Computed values

[PET-OMat-S (machine-learned potential)] V6Mn4CoPd [I4/mmm] (remark: without LO-TO splitting): highest zone-center phonon frequency = 317 cm⁻¹